First-principles data

When ScC3O6H3 (R3m) is calculated with r2SCAN, the electron effective mass m* is 1.23 m0.